r2SCAN meta-GGA run on Cs2CoSeSF (Cm), +2% uniaxial strain along [11-20] (remark: doubtful) finished: conduction-band effective mass = 0.94 m0
rVV10 run on C₁₄H₁₂N₂S₄ (#2) (remark: doubtful: the cell isn't fully relaxed) finished: calculated smallest direct gap = 0.694 eV
HSE06 hybrid DFT run on MgCdSeTe (#160), (101̄0) in-plane biaxial strain of -2% finished: calculated bandgap = 1.79 eV
DFT-LDA run on demicheleite-(Br) (BiSBr) (Pnma), +3.6% biaxial strain in the (010) plane, other dimensions held (remark: doubtful) finished: hole eff. mass (directional harmonic avg.) = 1.567 m0